First-principles data

We ran r2SCAN meta-GGA on Va_O^0 (4-fold site) in orthorhombic Ni3O4 (Cmmm) (in the oxygen-rich limit, using a cell of 28 atoms) (remark: doubtful: the cells may be in different spin or electronic states, so their differences needn't come from the stated change) and found that its E_form is -3.9 eV.

When a two-dimensional structure of monoclinic Sb4S2SeTe3 (Cm) (thickness 1 layer) is calculated with GW (G0W0@r2SCAN), the computed energy gap is 1.5 eV.